## a-InGaZnO4 (low density, 5.24 g/cc), In atom (neighbours O at 2.06, 2.06, 2.09 and 2.11 Å; nearest metal Zn at 3.24 Å; 5.4 Å from the defect) at an O vacancy (charge +1; the missing O was bonded to 1 In, 1 Ga and 2 Zn; nearest metals In at 1.9 Å, Zn at 2.3 Å, Zn at 2.4 Å, Ga at 2.7 Å and Zn at 3.6 Å)
LAK on r2SCAN geometries results
remark: not checked against measurements; a learned potential made the glass; the isotropic part lacks core polarization; this form is never the stable one in HSE06
isotropic part of the ¹¹⁵In hyperfine tensor: 131 MHz
smallest-magnitude principal value of the ¹¹⁵In hyperfine tensor: 128 MHz
second-strongest principal hyperfine coupling to the indium-115 nucleus: 128 MHz
¹¹⁵In A-tensor principal value (largest by absolute value): 137 MHz

## amorphous phase of In-Ga-Zn-O with 3:1:1 cation stoichiometry, In atom (neighbours O at 1.98, 2.04, 2.09 and 2.10 Å; nearest metal In at 3.06 Å; 2.56 Å from the defect) at an O vacancy (charge +1; the missing O was bonded to 4 In; nearest metals In at 2.1 Å, In at 2.2 Å, In at 2.6 Å, In at 2.6 Å and In at 3.7 Å)
HSE06 on r2SCAN geometries results
remark: not checked against measurements; a learned potential made the glass; the structure isn't a minimum in HSE06; it may ionize in a larger cell; this method's Ga and In couplings were 30 to 70% too small in two measured radicals; the isotropic part lacks core polarization; this form is never the stable one in HSE06
isotropic part of the ¹¹⁵In hyperfine tensor: 108 MHz
smallest-magnitude principal value of the ¹¹⁵In hyperfine tensor: 107 MHz
second-strongest principal hyperfine coupling to the indium-115 nucleus: 107 MHz
¹¹⁵In A-tensor principal value (largest by absolute value): 110 MHz

## amorphous phase of In-Ga-Zn-O with 1:3:2 cation stoichiometry, In atom (neighbours O at 2.09, 2.10, 2.12, 2.20 and 2.33 Å; nearest metal Zn at 2.90 Å; 4.74 Å from the defect) at an O vacancy (charge +1; the missing O was bonded to 2 Ga and 1 Zn; nearest metals Ga at 1.6 Å, Zn at 1.9 Å, Ga at 2.5 Å, Ga at 3.0 Å and In at 3.5 Å)
LAK on r2SCAN geometries results
remark: not checked against measurements; a learned potential made the glass; it may ionize in a larger cell; the isotropic part lacks core polarization; this form is never the stable one in HSE06
isotropic part of the ¹¹⁵In hyperfine tensor: 314 MHz
smallest-magnitude principal value of the ¹¹⁵In hyperfine tensor: 310 MHz
second-strongest principal hyperfine coupling to the indium-115 nucleus: 310 MHz
¹¹⁵In A-tensor principal value (largest by absolute value): 324 MHz

## a-InGaO (In:Ga = 1:1), In atom (neighbours O at 2.05, 2.09, 2.12 and 2.17 Å; nearest metal Ga at 3.00 Å; 2.14 Å from the defect) with the most spin in its sphere at an O vacancy (charge +1; the missing O was bonded to 3 In and 1 Ga; nearest metals Ga at 2.1 Å, In at 2.1 Å, In at 2.3 Å, In at 2.5 Å and Ga at 3.3 Å)
HSE06 on r2SCAN geometries results
remark: not checked against measurements; a learned potential made the glass; this method's Ga and In couplings were 30 to 70% too small in two measured radicals; the isotropic part lacks core polarization; this form is never the stable one in HSE06
isotropic part of the ¹¹⁵In hyperfine tensor: 2349 MHz
smallest-magnitude principal value of the ¹¹⁵In hyperfine tensor: 2270 MHz
second-strongest principal hyperfine coupling to the indium-115 nucleus: 2275 MHz
¹¹⁵In A-tensor principal value (largest by absolute value): 2502 MHz

## amorphous In-Ga oxide (In:Ga = 3:1), In atom (neighbours O at 2.04, 2.06, 2.07 and 2.07 Å; nearest metal In at 3.42 Å; 2.53 Å from the defect) at an O vacancy (charge +1; the missing O was bonded to 2 In and 1 Ga; nearest metals Ga at 1.8 Å, In at 2.5 Å, In at 2.6 Å, Ga at 2.9 Å and In at 3.6 Å)
DFT (r2SCAN) results
remark: not checked against measurements; a learned potential made the glass; it may ionize in a larger cell; this method's Ga and In couplings were 30 to 70% too small in two measured radicals; the isotropic part lacks core polarization; this form is never the stable one in HSE06
isotropic part of the ¹¹⁵In hyperfine tensor: 107 MHz
smallest-magnitude principal value of the ¹¹⁵In hyperfine tensor: 99.0 MHz
second-strongest principal hyperfine coupling to the indium-115 nucleus: 101 MHz
¹¹⁵In A-tensor principal value (largest by absolute value): 121 MHz

## a-InGaO (In:Ga = 1:5), In atom (neighbours O at 2.11, 2.16, 2.18, 2.20, 2.33 and 2.40 Å; nearest metal Ga at 3.17 Å; 6.76 Å from the defect) at an O vacancy holding one H (charge 0; as H on metal; the missing O was bonded to 3 Ga; nearest metals Ga at 1.8 Å, Ga at 2.1 Å, Ga at 2.3 Å, Ga at 3.2 Å and Ga at 3.3 Å)
HSE06 on r2SCAN geometries results
remark: not checked against measurements; a learned potential made the glass; it may ionize in a larger cell; this method's Ga and In couplings were 30 to 70% too small in two measured radicals; the isotropic part lacks core polarization; this form is never the stable one in HSE06
isotropic part of the ¹¹⁵In hyperfine tensor: 20.0 MHz
smallest-magnitude principal value of the ¹¹⁵In hyperfine tensor: 19.7 MHz
second-strongest principal hyperfine coupling to the indium-115 nucleus: 20.0 MHz
¹¹⁵In A-tensor principal value (largest by absolute value): 20.2 MHz

## amorphous In-Ga oxide (In:Ga = 1:2), In atom (neighbours O at 2.10, 2.11, 2.12, 2.18 and 2.29 Å; nearest metal Ga at 3.22 Å; 3.1 Å from the defect) at an O vacancy (charge +1; the missing O was bonded to 1 In and 2 Ga; nearest metals In at 2.1 Å, Ga at 2.3 Å, Ga at 2.4 Å, In at 3.1 Å and Ga at 3.5 Å)
HSE06 on r2SCAN geometries results
remark: not checked against measurements; a learned potential made the glass; this method's Ga and In couplings were 30 to 70% too small in two measured radicals; the isotropic part lacks core polarization; this form is never the stable one in HSE06
isotropic part of the ¹¹⁵In hyperfine tensor: 145 MHz
smallest-magnitude principal value of the ¹¹⁵In hyperfine tensor: 141 MHz
second-strongest principal hyperfine coupling to the indium-115 nucleus: 142 MHz
¹¹⁵In A-tensor principal value (largest by absolute value): 153 MHz

## amorphous phase of In-Ga-Zn-O with 1:1:2 cation stoichiometry, In atom (neighbours O at 2.11, 2.12, 2.13, 2.21 and 2.32 Å; nearest metal Zn at 3.10 Å; 2.49 Å from the defect) at an O vacancy (charge +1; the missing O was bonded to 2 In and 2 Zn; nearest metals Zn at 1.8 Å, In at 2.2 Å, In at 2.5 Å, Zn at 2.6 Å and Ga at 3.3 Å)
LAK on r2SCAN geometries results
remark: not checked against measurements; a learned potential made the glass; the isotropic part lacks core polarization; this form is never the stable one in HSE06
isotropic part of the ¹¹⁵In hyperfine tensor: 324 MHz
smallest-magnitude principal value of the ¹¹⁵In hyperfine tensor: 308 MHz
second-strongest principal hyperfine coupling to the indium-115 nucleus: 311 MHz
¹¹⁵In A-tensor principal value (largest by absolute value): 355 MHz

## a-InZnO (In:Zn = 1:2), In atom (neighbours O at 2.06, 2.08, 2.14, 2.19 and 2.20 Å; nearest metal In at 3.19 Å; 2.48 Å from the defect) at interstitial H (charge 0; as H on metal; nearest metals Zn at 1.7 Å, In at 2.1 Å, In at 2.5 Å, Zn at 2.9 Å and Zn at 3.0 Å)
HSE06 on r2SCAN geometries results
remark: a learned potential made the glass; the structure isn't a minimum in HSE06; this method's Ga and In couplings were 30 to 70% too small in two measured radicals; the isotropic part lacks core polarization; this form is never the stable one in HSE06
isotropic part of the ¹¹⁵In hyperfine tensor: -71.4 MHz
smallest-magnitude principal value of the ¹¹⁵In hyperfine tensor: -68.9 MHz
second-strongest principal hyperfine coupling to the indium-115 nucleus: -71.5 MHz
¹¹⁵In A-tensor principal value (largest by absolute value): -73.8 MHz

## amorphous phase of In-Ga-Zn-O with 3:1:2 cation stoichiometry, In atom (neighbours O at 2.07, 2.10, 2.11, 2.21 and 2.41 Å; nearest metal Zn at 3.01 Å; 2.28 Å from the defect) at an O vacancy (charge +1; the missing O was bonded to 4 In; nearest metals In at 1.9 Å, In at 2.2 Å, In at 2.3 Å, In at 2.4 Å and Ga at 3.4 Å)
LAK on r2SCAN geometries results
remark: not checked against measurements; a learned potential made the glass; it may ionize in a larger cell; the isotropic part lacks core polarization
isotropic part of the ¹¹⁵In hyperfine tensor: 63.0 MHz
smallest-magnitude principal value of the ¹¹⁵In hyperfine tensor: 58.0 MHz
second-strongest principal hyperfine coupling to the indium-115 nucleus: 58.0 MHz
¹¹⁵In A-tensor principal value (largest by absolute value): 74.0 MHz

## amorphous phase of In-Ga-Zn-O with 5:1:3 cation stoichiometry, In atom (neighbours O at 2.07, 2.09, 2.12, 2.17 and 2.35 Å; nearest metal Zn at 2.95 Å; 4.14 Å from the defect) at an O vacancy (charge +1; the missing O was bonded to 4 In; nearest metals In at 1.9 Å, In at 2.1 Å, In at 2.1 Å, In at 2.5 Å and Zn at 3.2 Å)
DFT (r2SCAN) results
remark: not checked against measurements; a learned potential made the glass; the structure isn't a minimum in HSE06; it may ionize in a larger cell; this method's Ga and In couplings were 30 to 70% too small in two measured radicals; the isotropic part lacks core polarization; this form is never the stable one in HSE06
isotropic part of the ¹¹⁵In hyperfine tensor: 106 MHz
smallest-magnitude principal value of the ¹¹⁵In hyperfine tensor: 104 MHz
second-strongest principal hyperfine coupling to the indium-115 nucleus: 104 MHz
¹¹⁵In A-tensor principal value (largest by absolute value): 112 MHz

## amorphous In-Ga-Zn oxide (In:Ga:Zn = 5:1:6), In atom (neighbours O at 2.11, 2.12, 2.14 and 2.19 Å; nearest metal Zn at 3.08 Å; 1.71 Å from the defect) with the most spin in its sphere at an O vacancy (charge +1; the missing O was bonded to 4 In; nearest metals In at 1.7 Å, In at 2.2 Å, In at 2.3 Å, In at 2.4 Å and Zn at 3.7 Å)
HSE06 on r2SCAN geometries results
remark: not checked against measurements; a learned potential made the glass; it may ionize in a larger cell; this method's Ga and In couplings were 30 to 70% too small in two measured radicals; the isotropic part lacks core polarization; this form is never the stable one in HSE06
isotropic part of the ¹¹⁵In hyperfine tensor: 2489 MHz
smallest-magnitude principal value of the ¹¹⁵In hyperfine tensor: 2439 MHz
second-strongest principal hyperfine coupling to the indium-115 nucleus: 2446 MHz
¹¹⁵In A-tensor principal value (largest by absolute value): 2582 MHz

## amorphous phase of In-Ga-Zn-O with 4:2:3 cation stoichiometry, In atom (neighbours O at 2.14, 2.16, 2.17, 2.21, 2.24 and 2.33 Å; nearest metal Zn at 3.15 Å; 2.84 Å from the defect) at interstitial H (charge 0; as H on metal; nearest metals Zn at 1.8 Å, Ga at 2.6 Å, Zn at 2.8 Å, In at 2.8 Å and In at 3.1 Å)
DFT (r2SCAN) results
remark: a learned potential made the glass; the structure isn't a minimum in HSE06; this method's Ga and In couplings were 30 to 70% too small in two measured radicals; the isotropic part lacks core polarization; this form is never the stable one in HSE06
isotropic part of the ¹¹⁵In hyperfine tensor: -43.7 MHz
smallest-magnitude principal value of the ¹¹⁵In hyperfine tensor: -42.8 MHz
second-strongest principal hyperfine coupling to the indium-115 nucleus: -43.7 MHz
¹¹⁵In A-tensor principal value (largest by absolute value): -44.6 MHz

## amorphous In-Zn oxide (In:Zn = 5:1), In atom (neighbours O at 2.01, 2.07 and 2.17 Å; nearest metal Zn at 3.36 Å; 1.79 Å from the defect) with the most spin in its sphere at an O vacancy (charge +1; the missing O was bonded to 3 In; nearest metals In at 1.8 Å, In at 2.0 Å, In at 2.2 Å, In at 3.6 Å and In at 3.6 Å)
DFT (r2SCAN) results
remark: not checked against measurements; a learned potential made the glass; this method's Ga and In couplings were 30 to 70% too small in two measured radicals; the isotropic part lacks core polarization; this form is never the stable one in HSE06
isotropic part of the ¹¹⁵In hyperfine tensor: 2552 MHz
smallest-magnitude principal value of the ¹¹⁵In hyperfine tensor: 2467 MHz
second-strongest principal hyperfine coupling to the indium-115 nucleus: 2468 MHz
¹¹⁵In A-tensor principal value (largest by absolute value): 2723 MHz

## amorphous phase of In-Ga-Zn-O with 1:4:1 cation stoichiometry, In atom (neighbours O at 2.05, 2.05, 2.16, 2.19, 2.20 and 2.56 Å; nearest metal Ga at 3.02 Å; 4.53 Å from the defect) at an O vacancy (charge +1; the missing O was bonded to 2 Ga; nearest metals Ga at 1.9 Å, Ga at 2.4 Å, Zn at 2.7 Å, Ga at 2.9 Å and Zn at 3.0 Å)
DFT (r2SCAN) results
remark: not checked against measurements; a learned potential made the glass; this method's Ga and In couplings were 30 to 70% too small in two measured radicals; the isotropic part lacks core polarization; this form is never the stable one in HSE06
isotropic part of the ¹¹⁵In hyperfine tensor: 111 MHz
smallest-magnitude principal value of the ¹¹⁵In hyperfine tensor: 110 MHz
second-strongest principal hyperfine coupling to the indium-115 nucleus: 110 MHz
¹¹⁵In A-tensor principal value (largest by absolute value): 113 MHz

## amorphous phase of In-Ga-Zn-O with 3:2:1 cation stoichiometry, In atom (neighbours O at 2.11, 2.12, 2.17, 2.17 and 2.21 Å; nearest metal Ga at 3.06 Å; 2.15 Å from the defect) at an O vacancy (charge +1; the missing O was bonded to 1 In and 2 Ga; nearest metals In at 2.1 Å, Ga at 2.2 Å, Ga at 2.4 Å, Ga at 3.2 Å and In at 3.8 Å)
DFT (r2SCAN) results
remark: not checked against measurements; a learned potential made the glass; this method's Ga and In couplings were 30 to 70% too small in two measured radicals; the isotropic part lacks core polarization; this form is never the stable one in HSE06
isotropic part of the ¹¹⁵In hyperfine tensor: 103 MHz
smallest-magnitude principal value of the ¹¹⁵In hyperfine tensor: 98.0 MHz
second-strongest principal hyperfine coupling to the indium-115 nucleus: 99.0 MHz
¹¹⁵In A-tensor principal value (largest by absolute value): 114 MHz